amorphous oxide of In and Zn in the atomic ratio 1:1, In atom (bonded to 6 O at 2.11 to 2.36 Å), defect-free, quenched sample 3 by HSE06 on r2SCAN geometries (remark: such values missed their lab check, which had only other elements; a learned potential made the glass) → quadrupole coupling C_Q of ¹¹⁵In 215 MHz
Langmuir–Hinshelwood reaction NH2* + O* → NH* + OH* on the Si termination of PtSi(011) (axis convention b < a < c) by harmonic transition-state theory on rev-vdW-DF2 (remark: this method missed its lab check on barriers; the surface itself rearranges) → log10 of the forward rate constant in s⁻¹ (200 °C, per site at unit coverages) 9.1, log10 of the forward rate constant in s⁻¹ (300 °C, per site at unit coverages) 9.7, log10 of the forward rate constant in s⁻¹ (400 °C, per site at unit coverages) 10.1, log10 of the backward rate constant in s⁻¹ (300 °C, per site at unit coverages) 12.4
β-gallium sesquioxide (C2/m), N interstitial defect (N_i), charge +2, C1 symmetry, local vibrational mode: the highest of 2, mainly a stretch of O-N by r²SCAN → share of the mode's kinetic energy (on the defect's N) 0.59, share of the mode's kinetic energy (on an O 1.30 Å from the defect's N) 0.37, share of the mode's kinetic energy (on an O 1.39 Å from the defect's N) 0.04
OH-terminated amorphous InGaZnO4 (6.9 OH nm⁻²), C atom (in CO2; bonded to 2 O, and to O of the surface) of reacted CO2 (turned into CHO3 (with OH from the slab, on In and Zn)), coverage 0.86 per nm² by HSE06 ΔSCF on r2SCAN+rVV10 geometries (remark: not checked against measurements; one small patch, and a learned potential made the glass; the surface is metastable, as it has a lower form; other products may be lower; less sure, as electrons probably drifted into a level that the hole pulls down) → core-level C 1s binding-energy shift (relative to C bonded to 2 O in gaseous CO2) -2.64 eV
B2H6 adsorbed on bare NiAl(110), coverage 1.08 per nm², reacted: split into B2H5 (on Al and Ni) and H (on Ni), 2 B-H bonds opened by RPBE (remark: the same calculation in r2SCAN+rVV10 missed its lab check; other products may be lower) → reactive adsorption energy from the gas (negative if exothermic) -0.54 eV
LuAg2 (I4/mmm), r2SCAN structure by r2SCAN + SOC + Boltzmann transport with a constant relaxation time (remark: the same calculation in r2SCAN missed its lab check on Hall coefficients for a constant mean free path) → ordinary weak-field Hall coefficient at 295 K (negative if electron-like) (field along a) -3.49 ×10⁻¹⁰ m³/C, ordinary weak-field Hall coefficient at 295 K (negative if electron-like) (field along c) 0.704 ×10⁻¹⁰ m³/C, ordinary weak-field Hall coefficient at 295 K (negative if electron-like) (averaged over directions) -2.09 ×10⁻¹⁰ m³/C
BaF⁻ formation by electron attachment to gas-phase BaF2 with loss of a neutral fluorine atom by PBE0-D3(BJ)//ωB97X-D3(BJ) (remark: not checked against measurements) → thermochemical threshold energy at 0 K 5.15 eV
amorphous oxide of Ga and Zn in the atomic ratio 2:1, O atom (of a hydroxyl; neighbours Ga at 1.95 Å (which has 5 O), Zn at 2.10 Å (4 O), Zn at 2.10 Å (5 O); H at 1.000 Å; 1.0 Å from the defect) at interstitial H (charge +1; as a hydroxyl; nearest metals Ga at 2.4 Å, Zn at 2.5 Å, Zn at 2.5 Å, Ga at 2.7 Å and Ga at 2.8 Å) by r2SCAN ΔSCF (remark: a learned potential made the glass; without the cell's charged background, about 0.2 eV higher per unit of positive charge) → core-level O 1s binding-energy shift (relative to its element's mean in the defect-free film) 1.62 eV
β-Si3N4(0001) surface terminated with 6.0 NH2 and 6.0 NH per nm², band of the umbrella of CH3 bonded to N (6 modes per cell) at the reacting site after the step N-H* + Hf(NMe2)4 → N-Hf(NMe2)3* + HNMe2, 1.5 nm² cell by PBEsol (remark: such values missed their lab check in r2SCAN+rVV10; the product may have lower forms) → harmonic wavenumber (intensity-weighted mean) 1369 cm-1
gaseous RuHF5 by ωB97M(2)//PBE0-D3(BJ) (remark: a species has a lower, rearranged form) → energy of the broken-symmetry singlet relative to the triplet 25.9 kJ/mol
α-cristobalite SiO2(101) with 4.9 Q3 silanols (single Si-OH) per nm², reaction O-SiMe3* + SiH(NMe2)3 → O-SiH(NMe2)2* + SiMe3(NMe2) (inhibitor's displacement; following O-H* + SiMe3(NMe2) → O-SiMe3* + HNMe2; the grafted Si is bonded to one O of the surface), 1.63 nm² cell by rev-vdW-DF2//r2SCAN+rVV10 (remark: not checked against measurements) → adsorption energy before reaction (negative if bound) -0.91 eV, reaction energy (from the separated reactants to the separated products) 0.03 eV, reaction energy (from the separated reactants to the separated products, at the best site found) -0.20 eV, reaction energy (from the separated reactants to the adsorbed products, before desorption) -0.44 eV, desorption energy of the gaseous product 0.48 eV
monoclinic hafnium(IV) oxide (P2_1/c), complex formed by a vacancy on the O sublattice and a vacancy on the O sublattice (V_O–V_O), charge -1, spin 1/2, on the O site with 4 Hf at a mean 2.20 Å and the O site with 4 Hf at a mean 2.20 Å, about Ci symmetry, nucleus: Hf with 5 O at 2.05 to 2.25 Å, with the most spin, mean of 2 alike by PBEsol on HSE06 geometries (remark: hardly checked against measurements for such a metal; the orbital term is left out, and may be large; the isotropic part lacks core polarization) → isotropic ¹⁷⁷Hf hyperfine coupling a 12.6 MHz, axial ¹⁷⁷Hf hyperfine coupling b (A∥ = a + 2b) -6.17 MHz
oxidation of the Si–Ge bond in Si(OSiH3)3-GeH3 (a cluster model of native-oxide-covered SiGe) by aqueous H2O2, 3 further explicit waters, etchant at 1 mol/L, multistep oxidation by ωB97M-V/SMD//B3LYP-D4 (remark: this method missed its lab check) → electronic energy of the reactant complex relative to the separated reactants -32.4 kJ/mol, electronic energy of the first transition state relative to the separated reactants (Si-O forms and 4 H transfers) 31.8 kJ/mol, electronic energy of the intermediate relative to the separated reactants (adduct) 29.9 kJ/mol, electronic energy of the second transition state relative to the separated reactants (Ge-O forms, Si-Ge breaks, O-O breaks and 2 H transfers) 49.9 kJ/mol, electronic energy of the product complex relative to the separated reactants -511.9 kJ/mol
amorphous In-Ga-Zn oxide (In:Ga:Zn = 1:3:2), hydroxyl's H at interstitial H (charge +1) by HSE06 on r2SCAN geometries (remark: such values missed their lab check, which had only other elements; a learned potential made the glass) → size of the quadrupole coupling C_Q of ²H (mean over 21 sites) 0.245 MHz, size of the quadrupole coupling C_Q of ²H (lowest of 21 sites) 0.163 MHz, size of the quadrupole coupling C_Q of ²H (highest of 21 sites) 0.300 MHz, scatter (1σ) of the size of the quadrupole coupling C_Q of ²H (over 21 sites) 0.044 MHz, size of the quadrupole coupling C_Q of ²H (mean over the 4 sites where its O is bonded to 1 In and 1 Ga) 0.224 MHz, size of the quadrupole coupling C_Q of ²H (mean over the 3 sites where its O is bonded to 1 In, 1 Ga and 1 Zn) 0.262 MHz
interstitial Na in amorphous TaC, relaxed from the largest voids, mean over sites by r²SCAN (remark: a learned potential made the glass) → Bader charge of Na (at the easiest hop's saddle) 0.77 e, Bader volume of Na (at the easiest hop's saddle) 6.8 Å³, magnetic moment of Na (at the easiest hop's saddle) 0.0 μB, distance from Na to its nearest atom (at the easiest hop's saddle) 2.18 Å
rock-salt ScAs (Fm-3m) by PBEsol + Boltzmann transport with electron-phonon scattering (remark: the same calculation in r2SCAN missed its lab check on Hall coefficients for a constant mean free path) → ordinary weak-field Hall coefficient at 295 K (negative if electron-like) 1.94 ×10⁻¹⁰ m³/C, phonon-limited Hall mobility at 295 K 14 cm²/(V s)